Calculated properties

## tetragonal double perovskite barium yttrium tantalate
DFT-PBEsol results
formation energy from the elements: -3.31 eV atom⁻¹

## AsCs₂Na [P6₃/mmc, No. 194]
GW (G0W0@r2SCAN) results
theoretical bandgap: 0.82 eV

## Br₃ClGeRb₂(100) surface [Immm, No. 71], film 12.9 angstroms in thickness
PBEsol+D3(BJ) results
remark: doubtful: it includes the strain energy of another functional's geometry
E_surf: 0.32 J/m2

## AlGa₄Sb₅(100) surface [I4̄, No. 82], film 9.7 angstroms in thickness
DFT-HSE06 results
electron affinity: 4.07 eV

## Co₂Mg₃Y₂(100) surface [Cmmm, No. 65], film 3.7 angstroms in thickness
DFT-PBEsol results
workfunction: 3.41 eV

## CoNa₃O₂ [P4₂/mnm, No. 136], Li atom occupying a Na lattice site (Li(Na)) (11-fold site), 1 in every 24 substituted
r2SCAN+rVV10 results
theoretical largest gap near E_F: 1.068 eV
theoretical energy of the lowest unoccupied state relative to the highest occupied state: 1.068 eV

## LaY5Sb3As3 [Cm]
DFT-r2SCAN results
volume: 28.2 Å3/atom

## Mg₄PbSe₅ [Imm2, No. 44]
DFT-HSE06 results
formation energy from the elements: -1.19 eV atom⁻¹